compound, symmetry, functional, result
Rb2InNpBr6, P2_1/c, r2SCAN+rVV10, local magnetic moment on Np 3.75 μ_B
CaPt3As, I4mm, r2SCAN meta-GGA, real part ε_1 of the complex permittivity for 633 nm light -1.2; ε″(633 nm) 19
Zr4SnS8, R-3m, r2SCAN meta-GGA, minimum Zr–S interatomic distance 2.56 Å; minimum Sn–S interatomic distance 2.83 Å
LaPuO5, C2/c, r2SCAN meta-GGA, absolute value of the spin moment μ_S at the Pu site (SOC included) 0.94 μ_B